Simulation summary

Formula; Symmetry; Method; Relative shrinkage in the random-phase approximation (RPA) [%]
CsRbI2; P4/mmm; derived from r2SCAN and from the RPA on the volume (on PBEsol's orbitals); 4.4